DFT results

crystal; space group; functional; remark; enthalpy of formation [eV atom⁻¹]; measured
Ir2RhPt; Pmm2; RPA@r²SCAN; -; -0.01; -
Mg3Y2Lu; P4/mmm; hybrid DFT (HSE06); -; -0.12; -
Sc4Au6CuAg; I4mm; vdW-DF3-opt2; -; -0.74; -
In6AlP5As2; R3m; DFT-LDA; doubtful: it includes the strain energy of another functional's geometry; -0.25; -
PbFCl-type gadolinium oxychloride; -; DFT (r2SCAN); -; -2.66; formation enthalpy -983.7 kJ/mol (tetragonal, 298 K)
gallium oxide (Ga2O3); R3m; TM; doubtful: the cell isn't fully relaxed; -1.89; Ga2O3 (C2/m): formation enthalpy -1100 kJ/mol (298 K)
NaLi2SbBr6; R-3; DFT (PBEsol); -; -1.31; -
BaLaSi2Ge2; P-3m1; SCAN+rVV10; doubtful: it includes the strain energy of another functional's geometry; -0.57; -
K2NaGaI4; P2/m; r²SCAN+SOC; -; -1.39; -
Ti2SO2; C2; hybrid DFT (HSE06); -; -2.32; -
MgLu2IrO6; R-3; MS-B86bl; doubtful: it includes the strain energy of another functional's geometry; -2.27; -
C15 LaPt2; Fd-3m; vdW-DF3-opt1; -; -1.09; -